Calculated properties

| compound | symmetry | functional | result |
|---|---|---|---|
| AgPd2F6 | P42/mnm | r2SCAN shifted to the HSE06 gap | RI (long-wavelength limit) 2.82; ion-clamped dielectric constant 7.95; RI at 589 nm 2.62; zero-frequency electronic birefringence Δn(0) 0.286; optical anisotropy Δn (589 nm) 0.363; optical absorption edge at 1 μm⁻¹ (direct transitions only) 1.28 eV |
| Ca2(OH)2IBr | Cm, monoclinic | r2SCAN shifted to the HSE06 gap | RI (long-wavelength limit) 1.79; ion-clamped dielectric constant 3.19; RI at 589 nm 1.82; zero-frequency electronic birefringence Δn(0) 0.024; optical anisotropy Δn (589 nm) 0.028; Abbe no. 32 |
| Y3SbS6 | Cmc21, orthorhombic | r2SCAN shifted to the HSE06 gap | RI (long-wavelength limit) 2.76; ion-clamped dielectric constant 7.62; RI at 589 nm 3.51; zero-frequency electronic birefringence Δn(0) 0.293; optical anisotropy Δn (589 nm) 1.218; optical absorption edge at 1 μm⁻¹ (direct transitions only) 1.99 eV |
| ZnAlCrS4 | Imma, orthorhombic | r2SCAN shifted to the HSE06 gap | RI (long-wavelength limit) 2.57; ion-clamped dielectric constant 6.63; RI at 589 nm 2.75; zero-frequency electronic birefringence Δn(0) 0.041; optical anisotropy Δn (589 nm) 0.045; optical absorption edge at 1 μm⁻¹ (direct transitions only) 2.90 eV |